Computed values

Ce6 Ni6 P17 [I-43m, #217] / DFT (r2SCAN) / E_f: -0.99 eV per atom